{"formula": "Al_Si near the SiO₂/Al₀.₂₅Ga₀.₇₅N heterointerface on the polar faces", "case": "depth 5.7 Å in a-SiO₂ from interface 2 with the N face (0001̄) of Al₀.₂₅Ga₀.₇₅N, site with 4 O neighbours", "xc": "HISS", "remark": "one site in one model; the same calculation in HSE06 missed its lab check", "transition level above valence band of Al0.25Ga0.75N (0/-1) [eV]": 0.95}
{"formula": "interstitial H atom near the interface of Al₂O₃ with Al₀.₂₅Ga₀.₇₅N(0001)", "case": "5.0 Å into the Al0.25Ga0.75N from interface 2, the N face, (000-1), of Al0.25Ga0.75N against Al2O3, bonded to 1 N at charge +1, bonded to 2 Al + 1 Ga at charge -1", "xc": "hybrid DFT (HSE06)", "remark": "one site in one model; a metastable level; this method missed its lab check", "transition level above valence band of Al0.25Ga0.75N (0/-1) [eV]": 1.91, "transition level below conduction band of Al0.25Ga0.75N (0/-1) [eV]": 1.80, "transition level above valence band of amorphous Al2O3 (0/-1) [eV]": 2.95, "transition level below conduction band of amorphous Al2O3 (0/-1) [eV]": 2.48}
{"formula": "V_Al near the Si₃N₄/Al₀.₂₅Ga₀.₇₅N interface on the polar faces of Al₀.₂₅Ga₀.₇₅N", "case": "5.8 Å into the Al₀.₂₅Ga₀.₇₅N from interface 1, the metal face, (0001), of Al₀.₂₅Ga₀.₇₅N against Si₃N₄, site bonded to 4 N", "xc": "TASK", "remark": "one site in one model; one charge is only metastable; the defect moves or rebonds away from this site; a broken-symmetry spin state; the same calculation in HSE06 missed its lab check", "transition level above valence band of Al0.25Ga0.75N (+2/+1) [eV]": -0.34}